Calculations on hexagonal S4SbV [P-6m2] with rev-vdW-DF2 yield a net spin moment of 0.12 μB/atom.